Ir2 Nb1 Rh1 (space group P4/mmm, tetragonal), neutral iridium antisite on the niobium site, supercell size: 32 atoms
functional: PBEsol
density of states within about 0.4 eV of the Fermi energy: 0.652 states/eV per atom

C4 Ta3 Zr1 (space group I4/mmm, tetragonal)
functional: rVV10
density of states within about 0.4 eV of the Fermi energy: 0.300 states/eV per atom

Mo1 S4 Ta1 (space group R3m, rhombohedral), neutral interstitial hydrogen, supercell size: 24 atoms
functional: vdW-DF-C09
density of states within about 0.4 eV of the Fermi energy: 0.246 states/eV per atom

Pd3 Si4 Sr2 Zn1 (space group C222, orthorhombic), copper atom occupying a palladium lattice site (4-fold site), 1/9 substitution
functional: AM05
density of states within about 0.4 eV of the Fermi energy: 0.398 states/eV per atom

Ag2 Ni7 (space group P-31m, trigonal)
functional: BEEF-vdW
density of states within about 0.4 eV of the Fermi energy: 1.453 states/eV per atom
spin polarization near the Fermi level: -66.66 %
largest on-site spin moment: 0.618 μB

Co7 Ge6 Hf4 (space group Im-3m, cubic), cadmium atom occupying a germanium lattice site, 1/12 substitution
functional: PBEsol
density of states within about 0.4 eV of the Fermi energy: 0.454 states/eV per atom

Cd1 Co3 N1 (space group Pm-3m, cubic), oxygen atom occupying a nitrogen lattice site, 12.5% O doping
functional: LDA
density of states within about 0.4 eV of the Fermi energy: 1.185 states/eV per atom
spin polarization near the Fermi level: -37.71 %
net magnetic moment of the simulation cell (spin only): 21.77 μB
largest on-site spin moment: 1.000 μB

Al9 Cu2 Pt4 (space group P-1, triclinic), lithium atom occupying a copper lattice site, 1/4 substitution
functional: HSE06
density of states within about 0.4 eV of the Fermi energy: 0.192 states/eV per atom

As6 Mo3 Nb1 (space group Cm, monoclinic)
functional: TM
density of states within about 0.4 eV of the Fermi energy: 0.435 states/eV per atom

Ag4 Ca1 La1 Mg2 (space group R-3m, rhombohedral)
functional: vdW-DF2
density of states within about 0.4 eV of the Fermi energy: 0.579 states/eV per atom

Zr2PdNiCu2Ga2 (space group P-4m2), Al substituting for Ga, 1 in 8
functional: HSE06
density of states within about 0.4 eV of the Fermi energy: 0.291 states/eV per atom

Hf1 Ni1 Ru1 Si2 (space group I-4m2, tetragonal), neutral hafnium antisite on the ruthenium site, supercell size: 25 atoms
functional: BLYP
density of states within about 0.4 eV of the Fermi energy: 0.499 states/eV per atom